{"formula": "Ca3Ag3As2P", "sg": "P-62m", "xc": "LDA", "Hill shear modulus [GPa]": 47.47, "Young's modulus E in the Hill approximation [GPa]": 118.9, "C11 [GPa]": 141.9, "C12 [GPa]": 49.63, "C13 [GPa]": 49.50, "C33 [GPa]": 139.4}
{"formula": "orthorhombic ordered Ba₀.₇₅Ca₀.₂₅S", "sg": "Cmmm, No. 65", "xc": "GAM", "remark": "doubtful", "electron effective mass m* [mₑ]": 0.50}
{"formula": "EuVO₄", "case": "(001) surface slab, roughly 11 Å in thickness, outermost O sites occupied by Se", "xc": "PBEsol", "largest atomic spin magnetic moment [μ_B]": 6.387}
{"formula": "monoclinic Sr₂Bi₂O₂Te₃", "sg": "C2/m, No. 12", "xc": "HSE06", "calculated maximum bandgap in the neighbourhood of the Fermi energy [eV]": 1.330, "calculated energy gap between occupied and unoccupied states [eV]": 1.330}
{"formula": "RhPtCu4", "sg": "P4/mmm", "xc": "TM", "remark": "doubtful: it includes the strain energy of another functional's geometry", "formation energy per atom [eV atom⁻¹]": -0.01}
{"formula": "Hf3Ti2VN6", "sg": "P3m1", "case": "neutral Ti vacancy (site 2 of 2), 48-atom cell", "xc": "PBEsol", "remark": "doubtful: the cells may differ in a second way, such as a distortion that only some of them made, so their differences needn't come from the stated change", "N(E) within ~0.4 eV of EF [states/eV per atom]": 0.374}
{"formula": "RbAg2Cl3", "sg": "Immm", "case": "(100) surface, 8.5 Å film", "xc": "r²SCAN", "calculated band gap [eV]": 2.24}
{"formula": "cubic MgScPtAu", "sg": "F-43m, No. 216", "xc": "PBEsol", "C44 [GPa]": 59.45, "VRH Poisson's ratio": 0.355, "longitudinal wave velocity of the polycrystalline aggregate [km s⁻¹]": 3.984, "transverse wave speed cT in a polycrystalline solid [km s⁻¹]": 1.889, "Debye temperature (elastic) [K]": 245.2}